First-principles data

formula, case, functional, remark, segregation energy of the defect from the CuAl2 lattice interior (negative = trapped at the boundary) [eV]
diffusion of the Cu vacancy along the coincidence interface of Al-terminated θ-CuAl2(001) with Ta-terminated WC-type TaN(0001), "3:15 surface unit cells, twist angle 15°, in-plane strain in TaN of 0.1% and -3.7%", r²SCAN, this method missed its lab check; an idealized interface, -0.70